HSE06-D3(BJ)//r2SCAN+rVV10 run on α-cristobalite SiO2(101) with a single-silanol surface concentration of 4.9 × 10¹⁴ cm⁻², reaction O-AlMeCl* + H2 → O-AlHCl* + CH4 (co-reactant's ligand exchange; following O-H* + AlMe2Cl → O-AlMeCl* + CH4; the grafted Al is bonded to one O and one OH of the surface), cell area 1.63 nm² (remark: r2SCAN+rVV10 missed its lab check on barriers) finished: intrinsic activation energy (adsorbed state to transition state) = 1.89 eV, TS energy relative to isolated reactants = 1.81 eV, reverse barrier from the adsorbed products = 2.18 eV, overall barrier for reaction and desorption, taken as the largest uphill energy difference from any earlier to any later state = 1.89 eV